{"compound": "1T-TiTe2", "space_group": "P-3m1", "method": "r2SCAN+SOC", "DOS near EF (about ±0.2 eV) [states/eV per atom]": 0.446}
{"compound": "β-HgS", "space_group": "F4̄3m", "method": "GGA-PBEsol", "remark": "doubtful", "ΔEf [eV per atom]": -0.2, "expt.": "formation enthalpy = -53.6 kJ/mol (metacinnabar, 298.15 K)"}
{"compound": "ordered AlSb₀.₄As₀.₆", "space_group": "Cm", "method": "PET-OMAD-S (machine-learned potential)", "mean atomic volume [Å^3/atom]": 25}
{"compound": "MgPbSn₂Te₄", "space_group": "P2/m", "system": "biaxially strained by +3% in the (001) plane", "method": "GGA-PBEsol", "calculated band gap [eV]": 0.0}